DFT results

formula, system, functional, remark, O 1s XPS peak position on a binding-energy scale zeroed at the adsorbate-free surface's vacuum level and calibrated with one measured line [eV], EB(O 1s) − EB(substrate O 1s) [eV]
dried a-SiO₂ slab with a free OH coverage of 1.4 nm⁻² and strained Si exposed at the surface, "O atom (bonded to C, and to Si of the surface) of intact adsorbed HCOOH, adsorbate coverage of 0.69 per nm²", PBEsol ΔSCF on r2SCAN+rVV10 geometries, "its lab check passed, but had no case like this; one small patch, and a learned potential made the glass; the surface is metastable, as it has a lower form; at best metastable, as a reacted form is lower; less sure, as electrons probably drifted into a level that the hole pulls down", 540.91, 2.74